DFT results

When an O atom (neighbours Ga at 1.94 Å (which has 5 O), Zn at 2.04 Å (4 O), Zn at 2.13 Å (4 O), In at 2.16 Å (4 O); 2.65 Å from the defect) at an O vacancy (charge 0; the missing O was bonded to 3 In and 1 Zn; nearest metals In at 1.8 Å, In at 2.0 Å, Zn at 2.1 Å, In at 2.6 Å and Ga at 3.3 Å) in amorphous 2:1:1 indium-gallium-zinc oxide is calculated with LAK on r2SCAN geometries (remark: such values missed their lab check; a learned potential made the glass), the NQCC C_Q for ¹⁷O is 2.24 MHz and the η (EFG) is 0.48.
We ran DD-PBE0 on an O vacancy in amorphous In-Ga-Zn oxide (In:Ga:Zn = 1:4:1) (174-atom sample no. 5, Fermi level at the conduction band minimum, against ½O2) (remark: a learned potential made the glass; not checked against measurements) and found that its minimum formation energy among the sites for charge +2 is 3.59 eV and its minimum formation energy among the sites for charge 0 is 2.10 eV.
When the Σ55 (756)[11-2] symmetric tilt grain boundary in fcc Ir is calculated with r²SCAN (remark: not checked against measurements), the interfacial work of separation is 4.01 J/m2.
When (CH3)3CNH ligand loss from Mo((CH3)3CNH)(NH)* to give Mo(NH)* and (CH3)3CNH* on the Mo/N-terminated β-Mo2N(001) surface is calculated with harmonic transition-state theory on optB88-vdW//rev-vdW-DF2 (remark: the same calculation in rev-vdW-DF2 missed its lab check on barriers; the program warned about an electronic state; no saddle was found on the path), the log10 of the reverse rate coefficient in s⁻¹ per surface site at 300 °C, for unit coverages of the reacting species is 12.7.
When P on O's site in alpha-Al2O3 in R-3c is calculated with HSE06 (remark: the carriers may be the host's own; a charge may not be stable; not checked against measurements), the most positive thermodynamically stable charge state is 7 e.
We ran HSE06 on S on Si's site in 4H-SiC in P63mc (in its lowest form at each charge) (remark: the same atoms are lower as another defect; not checked against measurements) and found that its change in defect formation energy at -1.5% volumetric strain under hydrostatic deformation, charge state +1, Fermi level at the VBM is 31 meV, its change in defect formation energy at +1.5% volumetric strain under hydrostatic deformation, charge state +1, Fermi level at the VBM is -36 meV, its E_form(ε_biax = +2%) − E_form(ε_biax = 0), (001) plane, q = +1, EF = EV is -117 meV, its change in defect formation energy at -1% strain under uniaxial stress along [100] for charge state +1, most favorable orientation, Fermi level at the VBM is 37 meV and its change in defect formation energy at +1% strain under uniaxial stress along [100] for charge state +1, most favorable orientation, Fermi level at the VBM is -38 meV.
We ran r²SCAN on an O atom (bonded to 2 In and 1 Ga; 1.61 Å from the defect) at interstitial H (charge +1; as a hydroxyl; nearest metals Ga at 2.5 Å, In at 2.6 Å, In at 2.6 Å, In at 2.9 Å and In at 2.9 Å) in amorphous In-Ga mixed oxide with a molar In-to-Ga ratio of 1:2 (remark: such values missed their lab check; a learned potential made the glass; includes a lasting rearrangement of the glass) and found that its NQCC C_Q for ¹⁷O is 4.42 MHz and its η (EFG) is 0.10.
We ran PBEsol on r2SCAN+rVV10 geometries on a shorted capacitor of polar (Pca21) HfO2 (001) between W(110) electrodes (8 cation planes thick, bcc W strained to fit the film, abrupt single-domain model, polarization counted from cubic fluorite) (remark: the same calculation in r2SCAN+rVV10 missed its lab check; includes any change in the interface's bonding) and found that its electron barrier change ΔΦn upon polarization switching (away from the electrode minus toward it) is -0.25 eV.
We ran ωB97M-V/SMD//B3LYP-D4 with no outer waters on the formation of [Ta(C7H3NO4)(OH)3(H2O)] from [TaO(OH)3(H2O)2] and C7H5NO4 in aqueous solution with release of 2 H2O (ligand, in any protonation state: dipicolinate) (remark: not checked against measurements, and ωB97M-V/SMD's mean absolute error on binding constants is 8.1 log units) and found that its log Keq at 25 °C is 15.1 and its standard Gibbs free energy of reaction at 25 °C is -86.1 kJ/mol.
When C_Se substitutional impurity in free-standing monolayer GeSe with a puckered honeycomb lattice is calculated with HSE06, the lowest-energy charge state for a mid-gap Fermi level is 0.00 e, the maximum stable defect charge q_max is 0.00 e and the lowest stable charge state is -2 e.
We ran rev-vdW-DF2 on r2SCAN+rVV10 geometries on the reaction Si-O + NH3 → Si-NH2 + H-O of one molecule with one Si-O bond in bond-switching model of amorphous SiO2 at normal density (single 1.63 Å bond picked for low TS energy, attacked Si 4-fold coordinated by O, leaving O 2-fold coordinated by Si, bond angle at that O 131°) (remark: the same calculation in r2SCAN+rVV10 missed its lab check on reaction energies; the glass is a bond-switching model) and found that its energy of reaction from the separated gas molecule and glass, negative when energetically favored is -0.10 eV.
When gaseous OsI3⁻ (quintet, anion of: osmium triiodide) is calculated with ωB97M-V//ωB97X-D3(BJ), the Eel(S = 1) − Eel(S = 2) is 0.51 eV.